Calculated properties

r2SCAN run on V-Pt-Au compound VPt12Au3 (P4/mmm, no. 123), neutral Pt monovacancy (v_Pt) (site 2 of 5), 32-atom cell finished: mean outward shift of the defect site's first shell of neighbours = -0.026 Å, largest shift of a host atom = 0.040 Å
WC run on kutnahorite (MnCaC2O6) finished: largest spin moment on one atom = 4.534 μB
r2SCAN+rVV10 run on TiRhCo2 (P4/mmm), neutral Ti vacancy, 32-atom cell, from the pure elements (remark: doubtful: the cells may be in different spin or electronic states, so their differences needn't come from the stated change) finished: defect formation energy = 0.7 eV
r2SCAN run on hafnium indium nitride (Hf3InN) (Cmcm, no. 63) finished: lattice constant a = 3.322 Å, lattice constant b = 11.74 Å, lattice constant c = 9.075 Å
HSE06 run on ZrNbSb (Pnma) (remark: doubtful: it includes the strain energy of another functional's geometry) finished: energy of formation = -0.7 eV/atom
r2SCAN+D4 run on silver gallium sulfide (Ag2GaS3) (Cc, no. 9), (010) facet, 17.9 Å film finished: calculated band gap = 0.0 eV
N12 run on Sc4C2SSe (P-6m2, no. 187), C-site P (PC), 1 in 8 finished: density of states within about 0.4 eV of the Fermi level = 0.183 states/eV per atom
vdW-DF2 run on PbFCl-type BaHCl finished: elastic constant C44 = 17.95 GPa, Poisson's ratio (Hill average) = 0.277, longitudinal speed of sound in a polycrystal = 3.873 km/s, transverse speed of sound in a polycrystal = 2.152 km/s, elastic Debye temperature = 245.2 K